First-principles data

Calculations on the gas-phase reaction Ru(CO)4(SMe2) → Ru(CO)3(SMe2) + CO with a collision-limit estimate on ωB97M-V//PBE0-D3(BJ) (remark: not checked against measurements) yield an upper limit of log10 k∞ (k∞ in s⁻¹) at 200 °C of 5.5, an upper limit of log10 k∞ (k∞ in s⁻¹) at 300 °C of 7.6 and an upper limit of log10 k∞ (k∞ in s⁻¹) at 400 °C of 9.2. With a collision-limit estimate on CCSD(T)//PBE0-D3(BJ), we obtain for the gas-phase reaction In(guan) → In + guan (guan: N,N'-diisopropyl-2-dimethylamidoguanidinato) (remark: not checked against measurements; spin-orbit coupling is treated only roughly; the program warned about an electronic state) an upper limit of log10 k∞ (k∞ in s⁻¹) at 200 °C of -20.7, an upper limit of log10 k∞ (k∞ in s⁻¹) at 300 °C of -14.1 and an upper limit of log10 k∞ (k∞ in s⁻¹) at 400 °C of -9.5. Calculations on the gas-phase reaction W(iBu)Cl5 → WCl5 + iBu with a collision-limit estimate on PBE0-D3(BJ) (remark: not checked against measurements; spin-orbit coupling is treated only roughly; at the collision or kT/h limit) yield an upper limit of log10 k∞ (k∞ in s⁻¹) at 400 °C of 13.1. Calculations on the gas-phase reaction MnCp(CO)2(thf) → MnCp(CO)(thf) + CO (thf: tetrahydrofuran) with a collision-limit estimate on ωB97M-V//PBE0-D3(BJ) (remark: not checked against measurements; unsure, as CCSD(T) disagrees; a ground state's spin is unsure) yield an upper limit of log10 k∞ (k∞ in s⁻¹) at 200 °C of 7.3, an upper limit of log10 k∞ (k∞ in s⁻¹) at 300 °C of 9.7 and an upper limit of log10 k∞ (k∞ in s⁻¹) at 400 °C of 11.3.